DFT results

With MACE-MPA-0 (machine-learned potential), we obtain for Zn2SeTe (P3m1) a bulk modulus of 49 GPa.